Calculated properties

We ran PBEsol+SOC on YCo$_2$P$_2$ (#69) and found that its density of states within about 0.4 eV of the Fermi level is 0.569 states/eV per atom, its largest spin moment on one atom is 0.633 μB and its largest orbital moment on one atom, in size is 0.034 μB.

When ScAl$_2$CNO (#166) is calculated with MACE-MPA-0 (machine-learned potential) (remark: without LO-TO splitting), the top optical phonon is 680 cm-1.

We ran DFT (r2SCAN) on Mg$_5$CdHfO$_8$ (#71) and found that its mean electronic relative permittivity is 3.381 and its long-wavelength refractive index (mean over directions) is 1.839.

We ran DFT (PBEsol) on YNiP$_2$ (#119) and found that its elastic Debye temperature is 521.0 K.

When ScIn$_2$AlN$_4$ (#65) is calculated with hybrid DFT (HSE06), the volume is 11.2 Å³/atom.

We ran DFT (PBEsol) on Fe$_4$Pt$_5$ (#139) (remark: doubtful: the cell is unstable against strain in DFT) and found that its elastic constant C11 is 223.7 GPa, its elastic constant C12 is 270.1 GPa, its elastic constant C13 is 198.9 GPa, its elastic constant C33 is 305.4 GPa and its elastic constant C44 is 99.89 GPa.

We ran DFT (PBEsol) on TiPtAuCu (#119) (remark: doubtful) and found that its phonon-limited resistivity at 300 K is 56.0 μΩ cm.

When AlBP2 (R3m) (at 4 GPa) is calculated with PBE0, the calculated smallest direct gap is 3.246 eV.

We ran PET-OMat-S (machine-learned potential) on K2HgTe (Fm-3m) and found that its bulk modulus is 14 GPa.

We ran r2SCAN+D3(BJ) on 4H-SnS$_2$ (#186) and found that its volume is 23.0 Å³/atom.

When Ti$_3$Zn$_2$Ga (#65) is calculated with DFT (r2SCAN), the lattice constant a is 4.005 Å, the lattice constant b is 12.02 Å, the lattice constant c is 3.806 Å, the density is 6.237 g/cm³ and the mean distance to the nearest neighbour is 2.753 Å.

When Cd$_3$Zn$_5$O$_8$ (#156) is calculated with DFT (PBEsol), the energy of formation is -1.26 eV/atom.